{"compound": "TiCuSn", "space_group": "P63mc", "method": "DFT-PBEsol", "remark": "doubtful", "density of states within about 0.2 eV of the Fermi energy [states/eV per atom]": 0.513}
{"compound": "BiNaP2Se6", "space_group": "#4", "method": "HSE06@PBE", "calculated min. direct gap [eV]": 2.594}
{"compound": "Bi2FeO6Sc", "space_group": "#146", "method": "DFT-PBEsol", "remark": "not the ground state", "wavenumber of the lowest-lying optical phonon at the Brillouin zone centre (negative if imaginary) [1/cm]": 83.48}
{"compound": "Mg2GeSiO6", "space_group": "R3", "system": "+1% biaxial strain in the (0001) plane", "method": "DFT-PBEsol", "harmonic average of the effective mass of holes over crystal directions [m0]": 2.334, "strain energy per atom [meV per atom]": 2.770, "average of the two in-plane principal stresses (tension taken as positive) [GPa]": 4.886}